Relaxed structures from a DFT study of the gas-phase protolysis BCl2OH + H2O → BCl(OH)2 + HCl

They can include metastable forms and fragments. Learned potentials proposed many of the starting structures.

The reactants' complex (1 B, 2 Cl, 3 H and 2 O atoms, singlet), relaxed in ωB97X-D3(BJ):
8
pbc="F F F"
O 0.402 -0.747 -0.921
H -0.312 -0.08 -0.793
B 1.257 -0.845 0.092
Cl 2.588 -1.986 0.024
Cl 1.099 0.158 1.558
O -1.464 1.157 -0.312
H -1.166 1.389 0.579
H -2.404 0.953 -0.227
